Calculated properties

mBEEF predicts that Cu$_{4}$MgZr (F$\bar{4}$3m) has a density of states within about 0.2 eV of the Fermi level of 0.409 states/eV per atom. PBEsol gives HgLi$_{2}$MgN$_{2}$ (R3m) an elastic constant C44 of 71.57 GPa, a Poisson's ratio (Hill average) of 0.284, a longitudinal speed of sound in a polycrystal of 4.974 km/s, a transverse speed of sound in a polycrystal of 2.733 km/s and an elastic Debye temperature of 400.4 K. TM gives Ni3AgCuAl3 (Pmm2) a computed band gap of 0.00 eV. r²SCAN gives CdKRbTe (F$\bar{4}$3m) (remark: without LO-TO splitting) a highest zone-center phonon of 99 cm-1.